Computed values

At the PBEsol level, HfV2NiSi4 in Pm, #6 shows a calculated band gap of 0.00 eV.

According to PBEsol, orthorhombic TiNiSi in Pnma has a calculated band gap of 0.00 eV.